At the r2SCAN+rVV10 level, Y2AlSb (Amm2) shows a theoretical band gap of 0.00 eV.
According to hybrid DFT (HSE06), CuInVO5 (P21/c) has a theoretical band gap of 3.48 eV.